hybrid DFT (HSE06) predicts that a Ni dopant on an Al site in wurtzite AlN (charge +1, spin 1, about C3v symmetry, nucleus: N with 1 Ni at 1.93 Å and 3 Al at 1.94 Å, 1.93 Å from the atom with the most spin) (remark: may be spin-contaminated) has a ¹⁴N A-tensor eigenvalue of smallest magnitude of 10.2 MHz, an intermediate-magnitude principal value of the ¹⁴N hyperfine tensor of 10.2 MHz, a ¹⁴N hyperfine A-tensor eigenvalue with the largest absolute value of -11.2 MHz and a core contribution to A_iso(¹⁴N) of 6.14 MHz.